When Ba$_{23}$Sr$_6$CuO$_{30}$ [P1] is calculated with PBE0 (remark: the magnetic order is undecided), the largest atomic magnetic moment is 0.66 μ_B.
When the (131) facet of Hf$_3$GeN [Cmcm] is calculated with r²SCAN, the electron work function is 3.8 eV.
When La$_4$IrCu$_2$Si$_3$HCl [P3m1] is calculated with PBEsol, the E$_f$ is -0.9 eV/atom.
When CoTi$_3$V$_4$S$_{14}$ [P3] is calculated with HSE06, the calculated E$_g$ is 0.5 eV.